r2SCAN meta-GGA run on amorphous In-Ga-Zn oxide (In:Ga:Zn = 2:3:1), O atom (bonded to 2 Ga and 1 Zn; 2.69 Å from the defect) at an O vacancy holding one H (charge -1; as H on metal; the missing O was bonded to 2 In and 1 Ga; nearest metals In at 1.6 Å, Ga at 2.4 Å, In at 2.4 Å, Ga at 2.8 Å and Zn at 3.1 Å) (remark: such values missed their lab check; a learned potential made the glass; metals trap two of the electrons, and in HSE06 such forms are almost never as stable as charge +1) finished: ¹⁷O NMR quadrupolar coupling parameter C_Q = 5.66 MHz, quadrupole asymmetry parameter η = 0.34
DD-r²SCAN run on sinoite (Si2N2O), substitutional Sc on the Si site (Sc_Si), total spin moment of 1 μB in the 0 charge state and 0 μB in the -1 charge state (remark: such barriers missed their lab check, and real ones can be far lower) finished: activation barrier for capture of a hole at charge -1, Marcus model = 0.07 eV
rev-vdW-DF2 run on I elimination from adsorbed cyclo[CH(SiI)CHCHCHCH] to cyclo[CH(Si)CHCHCHCH]* and I* on the ZrSi2(021) surface terminated by Si (axes c < a < b) (remark: not checked against measurements) finished: ΔrE for separately adsorbed species = -0.92 eV
r²SCAN+rVV10 run on (-111)-oriented monoclinic ZrO2 after surface hydroxylation (4.5 × 10¹⁴ OH/cm² in bridging sites), surface Zr atom (bonded to 6 O, and to I of the adsorbate; 1.5 Å below the adsorbate-free surface's top heavy atom) beside intact adsorbed SiH2I2, adsorbed at a surface density of 0.75 × 10¹⁴ per cm² (remark: at best metastable, as a reacted form is lower; a bond of the surface opens) finished: smallest bonded Zr–O distance = 2.04 Å, length of the longest zirconium–oxygen bond = 2.31 Å, zirconium–iodine bond distance to the adsorbate = 3.25 Å
PBE0-D3(BJ)/SMD//B3LYP-D4 run on Si(SiH3)3-H + F⁻ (aqueous Si-H cleavage, Si cluster model), 6 extra explicit H2O, [etchant] = 1 M, direct, adduct-free alternative to the lowest pathway found (remark: this method missed its lab check) finished: free energy of activation ΔG_act (25 °C, max. rise from reactants or any prior minimum) = 124.5 kJ mol⁻¹
r2SCAN meta-GGA run on Ca solute at the Σ5(210)[001] STGB in bcc Mo, area per solute atom of 0.89 nm² (remark: not checked against measurements) finished: E_seg^FS (substitutional site in bulk Mo → as-cleaved surface site, negative = bound) = -3.54 eV
RPBE//rev-vdW-DF2 run on reaction Si2H6* → 2 SiH3* on Si-terminated tetragonal WSi2(112) precovered with 4.0 N(CH3)2 per nm², slab area 1.24 × 10⁻¹⁴ cm² per cell (remark: DFT didn't follow the whole path; the reactant is unbound in this method, so this means little) finished: activation energy from the adsorbed reactant = 2.33 eV
DFT (PBEsol) run on migration of Zr along a Σ3 [1-10](111) symmetric tilt grain boundary in fcc-Al (remark: the same calculation in r2SCAN missed its lab check) finished: sum of migration energy along [1-10] and any defect formation energy = 1.95 eV, sum of migration energy along [11-2] and any defect formation energy = 1.95 eV, activation energy in the easiest direction minus the bulk value = 0.00 eV, ΔQ + E_seg for the direction of lowest activation energy, with ΔQ = Qgb − Q_bulk = -0.24 eV
LAK with a full core hole on r²SCAN geometries run on amorphous gallium-zinc oxide (1:1 Ga:Zn), O atom (neighbours Ga at 1.85 Å (which has 4 O), Ga at 1.92 Å (4 O), Ga at 2.01 Å (5 O), Zn at 2.22 Å (4 O); 2.58 Å from the defect) at an O vacancy (charge +2; the missing O was bonded to 1 Ga and 3 Zn; nearest metals Ga at 2.1 Å, Zn at 2.2 Å, Zn at 2.2 Å, Zn at 2.2 Å and Ga at 3.0 Å) (remark: such values missed their lab check; a learned potential made the glass; includes a lasting rearrangement of the glass) finished: O K-edge XAS onset shift vs. the same atom in the defect-free structure = 0.12 eV, O K-edge absorption centroid shift relative to the same atom without the defect = -0.56 eV
harmonic transition-state theory on RPBE//rev-vdW-DF2 run on the reaction SiH4* → SiH3* + H* on Co/Si-terminated CoSi(100) precovered with 2.6 acac per nm², 1.56 nm² cell, acac: acetylacetonate (remark: the barrier may be too high, as the path starts above the reactants' lowest state) finished: log10 of the rate constant of the forward reaction in s⁻¹ at 200 °C = 6.9, log10 of the rate constant of the forward reaction in s⁻¹ at 300 °C = 7.9, log10 of the rate constant of the forward reaction in s⁻¹ at 400 °C = 8.6, log10 of the site-normalized backward rate constant in s⁻¹ at unit coverages, 300 °C = 13.1
DFT (PBEsol) run on t-phase Hf0.5Zr0.5O2 (P42/nmc) with 6.25% Ba (cation-site basis) and 3.12% compensating O vacancies (O-site basis), epitaxial constraint: polar phase (001), biaxial strain 0%, orientation of lowest energy for this phase, 1 SQS, Hf15Zr15Ba2O62 (remark: not checked against measurements; the tetragonal cell is distorted, and is tetragonal only on average) finished: shortest edge length of the pseudo-cubic unit cell = 5.033 Å, length of the middle pseudocubic axis = 5.114 Å, longest edge of the pseudocubic cell = 5.286 Å
HSE06 hybrid DFT run on rutile GeO2 in P42/mnm, Tc on Ge's site, charge 0, spin 3/2, about D2h symmetry, nucleus: Tc with 6 O at 1.97 to 1.98 Å, part of the defect and with the most spin (remark: transition-metal guests' couplings missed their lab check; the orbital term is left out, and may be large) finished: isotropic hyperfine coupling constant a_iso of ⁹⁹Tc = -326 MHz, ⁹⁹Tc dipolar hyperfine constant b (A∥ = a + 2b) = -5.63 MHz
r²SCAN+rVV10 run on amorphous SiO2 slab bearing 4.1 OH per square nanometer of surface, band of the Si-O stretch of O bonded to Hf and Si (mixed with the symmetric Hf-O stretch of O bonded to Hf and Si; the highest in wavenumber of 3 such; one mode per cell) at the reacting site after the step O-H* + (O)2HfCl2* → (O)3HfCl* + HCl (earlier: HfCl4 binds at O-H and loses Cl as HCl, then the grafted group loses Cl as HCl to another O-H), computational cell 1.5 nm² in area (remark: such values missed their lab check in r2SCAN+rVV10; one small patch, and a learned potential made the glass; the product may have lower forms) finished: harmonic frequency ω = 1096 cm-1, harmonic wavenumber with deuterium substituted for hydrogen = 1096 cm-1
PBEsol on rescaled r²SCAN geometries run on TaB2 in P6/mmm, #191, C in an interstitial position (C_i), p(CH4) = p(H2) = 1 bar, assuming no compound formation (remark: not checked against measurements; the real crystal is probably full of vacancies, unlike this ideal one) finished: log10 of the equilibrium concentration of dissolved C in atoms per host atom at 100 °C = -84.7, log10 of the equilibrium concentration of dissolved C in atoms per host atom at 400 °C = -44.6, log10 of the equilibrium concentration of dissolved C in atoms per host atom at 800 °C = -25.8
DD-PBE0 on HSE06 geometries run on 4H-SiC, defect pair of substitutional vanadium on the Si site and a C self-interstitial, 4H polytype, charge 0, spin 1/2, on the quasi-cubic site of Si, about Cs symmetry, nucleus: C with 1 C at 1.34 Å, 1 Si at 1.75 Å and 1 V at 1.87 Å, part of the defect, 1.87 Å from the atom with the most spin finished: isotropic ¹³C hyperfine coupling constant = 1.05 MHz, b(¹³C) (where A∥ = a + 2b) = 12.3 MHz, N↑ − N↓ in the atom's Voronoi cell = 0.133 electrons
r2SCAN meta-GGA run on amorphous indium gallium zinc oxide with an atomic ratio of In:Ga:Zn = 1:3:2, O atom (bonded to 2 In and 1 Ga at 1.87 to 2.23 Å), quenched structure 8, no defects (remark: such values missed their lab check; a learned potential made the glass) finished: ¹⁷O NMR quadrupolar coupling parameter C_Q = 5.73 MHz, quadrupole asymmetry parameter η = 0.15
RPBE on rescaled r²SCAN geometries run on NbAs in I4_1md, #109, isolated 1.13 nm thick (112) slab, 10 atomic layers thick, different top and bottom surfaces, ordered adsorption of O (3.2 atoms/nm²) on the Nb-terminated top only, conduction along [11-1] at 300 K (remark: not checked against measurements; functionals differ widely on its moments) finished: ballistic conductance per unit width for a Fermi level shift of -0.2 eV = 1.27 G₀/nm, ballistic conductance per unit width for a Fermi level shift of -0.1 eV = 2.13 G₀/nm, ballistic conductance per unit width for a Fermi level shift of +0.1 eV = 2.15 G₀/nm, ballistic conductance per unit width for a Fermi level shift of +0.2 eV = 2.63 G₀/nm
r2SCAN meta-GGA run on O interstitial near the amorphous ZrO2/amorphous Al2O3 interface, located 4.3 Å inside the amorphous ZrO2 layer from interface 1, coordinated by 1 O + 2 Zr at charge +2 and by 3 Zr at charge -2 (remark: one site in one model; a metastable level in HSE06; the glass itself may hold the carrier; includes a wider rearrangement of the stack; the defect moves or rebonds away from this site; its depth differs with its charge; the same calculation in HSE06 missed its lab check) finished: trap energy ET − EV for the +2/+1 transition, with respect to the a-ZrO2 valence band = 0.29 eV
ωB97M-V//r²SCAN+rVV10 run on periodic bulk crystal of NiF2 in P42/mnm, etch reaction NiF2(s) + NH3(g) → NiF2(NH3)(g) (remark: only r2SCAN+rVV10 has a lab check's verdict) finished: total reaction energy per atom removed = 2.22 eV
r²SCAN on r²SCAN+rVV10 geometries run on adsorbate-free Ru(0001), C atom (in CH3; bonded to 3 H, and to 3 Ru of the surface; one of 3 alike) of the adsorbed product of the step AlMe2* → AlMe* + Me* (earlier: AlMe3 monomer dissociates at its bond to Me), adsorbed at a surface density of 0.99 × 10¹⁴ per cm² (remark: one Me had left the Al atom beforehand, which the equation doesn't show; the product may have lower forms) finished: net Bader charge of the carbon atom in the ground state = -0.41 e, q_Bader(C) with the core hole (hole charge included) = -1.19 e, change in adsorbate Bader electron population from the ground state to the core-hole state (overestimates electron transfer) = 0.72, spread of initial-state C 1s binding-energy shifts over like sites (maximum minus minimum) = 0.07 eV
r²SCAN+rVV10//rev-vdW-DF2 run on dissociation step Mo(NH2)(HI)I2(ad) → Mo(NH2)I2(ad) + HI(ad) on β-Mo2N(001) with mixed Mo/N termination (remark: the same calculation in rev-vdW-DF2 missed its lab check; close to its periodic image, so may depend on the cell's size) finished: activation energy from the adsorbed reactant = 0.38 eV
TASK on r²SCAN geometries run on Te-doped GaAlAs2 (P-4m2, 1.4×10²¹ cm⁻³, 6.25% of As sites substituted), ordered alloy, neutral dopants in a periodic supercell, undoped r2SCAN lattice parameters, without SOC (remark: the same calculation in HSE06 missed its lab check) finished: rigid-band conductivity effective mass of the pure host at the same free-electron density = 0.382 m_0, unscreened Drude plasma frequency of the pure host with equivalent rigid-band electron doping = 2.22 eV
HSE06 hybrid DFT run on wurtzite GaN in P63mc, Sn on Ga's site next to interstitial N, in its lowest form at each charge (remark: the pair may not be bound; not checked against measurements) finished: ε(+1/0) − E_VBM at ΔV/V = -1.5% (hydrostatic) = 1.793 eV, ε(+1/0) − E_VBM at ΔV/V = +1.5% (hydrostatic) = 1.893 eV, (+1/0) charge transition level above the VBM at -2% biaxial strain in the (001) plane = 1.769 eV, (+1/0) charge transition level above the VBM at +2% biaxial strain in the (001) plane = 1.808 eV, thermodynamic transition level (+1/0) relative to the valence band maximum, uniaxial stress along [100] giving -1% strain, energetically preferred orientation = 1.859 eV, thermodynamic transition level (+1/0) relative to the valence band maximum, uniaxial stress along [100] giving +1% strain, energetically preferred orientation = 1.879 eV
HSE06-D3(BJ)//r²SCAN+rVV10 run on β-phase Si3N4 (0001) surface functionalized with NH2 at 6.0 groups/nm² and NH at 6.0 groups/nm², etch step (*N)2(*NH)TiF + HF(g) → (*N)2TiF2···*NH2 (HF adding across the Ti-N back bond (to *NH); Ti in place of the reacting Si atom), simulation box with 1.50 nm² in-plane area (remark: not checked against measurements) finished: E_ads of the reactant (negative if bound) = -0.68 eV, ΔE (separated reactants → product) = -0.85 eV
DLPNO-CCSD(T)/CBS//B3LYP-D4 plus ωB97M-V/SMD solvation run on Si(CH3)(OH)2–CH3 + HF (aqueous Si–C cleavage, low-k organosilicate cluster model), 3 explicit H2O added, c(etchant) = 1 mol/L, alternative path other than the lowest found, dissociative (remark: this method missed its lab check; rough, as a constrained structure stands in for a saddle) finished: free energy of activation ΔG_act (25 °C, max. rise from reactants or any prior minimum) = 178.7 kJ mol⁻¹
PBEsol on HSE06 geometries run on zinc-blende SiGe, Ga–H defect pair (Ga_Si–H_i), an ordered alloy, charge -1, spin 1/2, about Cs symmetry, nucleus: Si with 4 Ge at 2.38 to 2.40 Å, 8.23 Å from the atom with the most spin (remark: this charge is never the stable one; probably depends on the cell's size) finished: N↑ − N↓ in the atom's Voronoi cell = 0.009 electrons
r2SCAN meta-GGA run on MgAl2O4 spinel in Fd-3m, interstitial P (remark: the spin is unsure; a lower state may be missing; the guest may have taken a host atom's site) finished: N_unpaired (q = +5) = 0.0, N_unpaired (q = -3) = 0.0
HISS run on V_Ga close to the coherent Al0.25Ga0.75N/GaN(0001) heterointerface, Al0.25Ga0.75N strained to GaN, 3.6 Å into the GaN from interface 1 (Ga-face (0001) GaN against Al0.25Ga0.75N), site bonded to 4 N (remark: one site in one model; a metastable level in HSE06; a broken-symmetry spin state; the same calculation in HSE06 missed its lab check) finished: thermodynamic charge transition level ε(+1/0) referenced to the GaN valence band maximum = 1.32 eV
r2SCAN meta-GGA run on amorphous indium gallium zinc oxide with an atomic ratio of In:Ga:Zn = 1:4:1, O atom (bonded to 1 In and 2 Ga at 1.86 to 2.12 Å), quenched structure 8, no defects (remark: such values missed their lab check; a learned potential made the glass) finished: ¹⁷O NMR quadrupolar coupling parameter C_Q = 6.35 MHz, quadrupole asymmetry parameter η = 0.78
HSE06 hybrid DFT run on HfZrO4 in Pc, #7, La–Y defect pair (La_Hf–Y_Zr), polar orthorhombic phase, Hf and Zr in alternate (001) planes, charge -1, spin 1/2, about C1 symmetry, nucleus: Zr with 7 O at 2.04 to 2.22 Å, 3.19 Å from the atom with the most spin (remark: this charge is never the stable one; the defect's images may have set the spin's place; the isotropic part lacks core polarization) finished: axial hyperfine parameter b of ⁹¹Zr (defined by A∥ = a + 2b) = -0.34 MHz
r²SCAN+rVV10//rev-vdW-DF2 run on dissociation of Ni(cyclo[CCHCHCHCH])* into Ni* and cyclo[CCHCHCHCH]* on the Al-terminated Ni2Al3(10-11) surface (remark: the same calculation in rev-vdW-DF2 missed its lab check; the saddle is mainly another motion than the bond's breaking) finished: activation energy from the adsorbed reactant = 1.75 eV
r2SCAN meta-GGA run on vacancy-compensated Zn-doped Pca2₁ ZrO2, Zn on 3.12% of cation sites and vacancies on 1.56% of O sites, (111)-oriented film at -2% epitaxial strain, biaxial, one Zr31ZnO63 special quasirandom structure, uniform switching in which polar layers become spacers and vice versa (remark: not checked against measurements) finished: switching barrier Eb = 33.2 meV per formula unit, energy difference between the reversed and initial states at fixed dopant positions = 26.3 meV per formula unit, Ps = ΔP/2 along the c axis = 50.2 μC/cm²